Calculated properties

Formula & Space group & System & measured & Theory & Remark & Result \\
\hline
Hf1 Rh3 & Pm$\bar{3}$m, cubic & - & - & DFT-r2SCAN & - & density of states within about 0.2 eV of the Fermi level 0.823 states/eV per atom; mean Fermi velocity 4.559 10⁵ m/s \\
C1 Ge1 Si2 & Pmn2$_{1}$, orthorhombic & - & - & DFT (LDA) & doubtful: it includes the strain energy of another functional's geometry & formation energy 0.16 eV per atom \\
Ti2STe2Se & - & sheet & - & DFT (LDA) & - & mean distance to the nearest neighbour 2.527 Å; height between the outermost atoms 3.690 Å; lattice constant a 6.853 Å; mean distance from Se to its 3 nearest neighbours 2.511 Å; mean distance from Te to its 3 nearest neighbours 2.726 Å \\
Ga1 Zr2 & I4/mcm, tetragonal & (100)-oriented surface, t$_{film}$ = 13.2 Å & - & DFT-PBEsol & - & density of states within about 0.2 eV of the Fermi level 0.964 states/eV per atom \\
ordered Al$_{0.25}$In$_{0.75}$Se & - & Hg$_\text{In}$ (site 2 of 3) in a sheet, substituted fraction x = 1/9 & - & rev-vdW-DF2 & doubtful & work function 5.59 eV \\
Al4 As3 P4 Sb1 Tl4 & P3m1, trigonal & - & - & DFT-PBE & - & formation energy -0.08 eV per atom \\
NbWS3Se & Cm & - & - & DFT (LDA) & - & density of states within about 0.2 eV of the Fermi level 0.458 states/eV per atom \\
Al3 As3 Ga2 P2 & Imm2, orthorhombic & (100)-oriented surface, t$_{film}$ = 4.0 Å & - & PBE+D3(BJ) & - & electron affinity 3.67 eV \\
Se5 Sn3 Te1 & - & freestanding sheet & - & DFT-PBEsol & doubtful & electron affinity 5.23 eV \\
α-stannous oxide & - & freestanding sheet, number of layers: 5 & SnO (P4/nmm): ionisation energy = 4.65 eV (film, p-type, measured in air, photoelectron spectroscopy in air) & PBE+D3(BJ) & - & ionization energy 4.16 eV \\
C2 I2 La1 Y1 & Cm, monoclinic & freestanding sheet, number of layers: 2 & - & PBE+D3(BJ) & - & density of states within about 0.2 eV of the Fermi level 0.295 states/eV per atom \\
C15 HfW$_{2}$ & Fd$\bar{3}$m, cubic & vanadium atom occupying a tungsten lattice site, substituted fraction x = 1/16 & - & DFT-PBEsol & - & density of states within about 0.4 eV of the Fermi level 0.497 states/eV per atom \\